DFT results

## Cl6CsLaMn (P312, no. 149)
r²SCAN+U+rVV10 results
valence-band effective DOS at room temperature: 8.5e+20 cm^-3
valence-band separation Ev1 − Ev2 within the VBM spin channel: 0.00 eV
energy separation between the spin-up and spin-down valence-band maxima: 1.00 eV

## C12H12Br2N8 (C2/c, no. 15)
r²SCAN+rVV10 shifted to the HSE06 gap results
lowest photon energy with direct absorption coefficient α_dir ≥ 1 μm⁻¹: 4.31 eV
computed absorption onset energy minus bandgap: 0.14 eV
lowest photon energy with direct absorption coefficient α_dir ≥ 10 μm⁻¹: 4.53 eV
coefficient of direct absorption for 589 nm light: 0.00 per μm
limiting efficiency of a 0.5-micrometre-thick solar cell based on the direct absorption spectrum: 0.0 %

## AsGe2Pd6 (P-62m, no. 189)
DFT (r2SCAN) results
real dielectric function ε1(633 nm): -2.2
imaginary relative permittivity (2nk) at 633 nm: 27

## CuFO2 (Pmn21, no. 31)
DFT (r2SCAN) results
average Bader volume of Cu: 8.6 Å3
average Bader volume of O: 10.3 Å3
average Bader volume of F: 11.9 Å3

## double perovskite IrNaO6Pr2
DFT (r2SCAN) results
average QTAIM charge of Na: 0.86 e
average QTAIM charge of Pr: 2.23 e
average QTAIM charge of Ir: 1.99 e
average QTAIM charge of O: -1.22 e

## AgHfInPd (F-43m, no. 216)
DFT (r2SCAN) results
Hf 5d projected DOS at the Fermi level (states/eV per Hf atom): 0.82
Pd 4d projected DOS at the Fermi level (states/eV per Pd atom): 0.17
Ag 4d projected DOS at the Fermi level (states/eV per Ag atom): 0.074
In 5s projected DOS at the Fermi level (states/eV per In atom): 0.016
In 5p projected DOS at the Fermi level (states/eV per In atom): 0.24

## AgAuPt2Sc4 (R-3m, no. 166)
DFT (r2SCAN) results
absorption cross section per unit volume of a small sphere in water from 400 to 700 nm: 29 μm²/μm³
absorption cross section per unit volume of a small sphere in water from 700 to 1350 nm: 6.9 μm²/μm³

## BeH2O2 (P41212, no. 92)
DFT (r2SCAN) results
mn* parallel to the (001) plane: 0.54 m₀
electron m* (∥ c): 0.50 m₀

## Bi2F8Mn (C2/m, no. 12)
r²SCAN+U results
atomic volume: 12 Å³ per atom

## Ba2OS (Pmn21, no. 31)
r²SCAN+rVV10 shifted to the HSE06 gap results
refractive index na at 589 nm: 2.12
index of refraction along b at a wavelength of 589 nm: 2.14
n (E ∥ c, λ = 589 nm): 2.14

## Rb2LiCuCl4 (Fddd)
r²SCAN+rVV10 results
average QTAIM charge of Rb: 0.87 e
average QTAIM charge of Li: 0.89 e
average QTAIM charge of Cu: 0.56 e
average QTAIM charge of Cl: -0.80 e

## Au6Ca2Cu (P-3m1, no. 164)
DFT (r2SCAN) results
bare Drude plasma energy: 5.22 eV
lowest of the three principal unscreened plasma energies: 4.69 eV
plasmonic FOM (−Re ε/Im ε) at 633 nm: 0.96
αs (opaque sample): 31 %
daylight transmittance of a 10 nm film: 36 %
spectral width of the hyperbolic regime: 0.00 eV